Calculated properties

crystal & case & method & remark & shortest bond from adsorbate C to surface Y [Å] & shortest bond from adsorbate N to surface Y [Å] & shortest bond from adsorbate Hf to surface O [Å] & largest change in Hf-N bond length on adsorption [Å] & largest change in Hf-C bond length on adsorption [Å] & largest change in C-N bond length on adsorption [Å] \\
\hline
HfCp(NMe2)3 adsorbed on hydroxylated bixbyite Y2O3(111), with 3.1 bridging OH per nm² & coverage 0.52 per nm², intact & r2SCAN+rVV10 & a bond of the surface opens & 3.02 & 2.66 & 2.16 & 0.183 & 0.089 & 0.019 \\